Co2HfO5 in Cmcm by PBE+U → energy of formation -2.19 eV per atom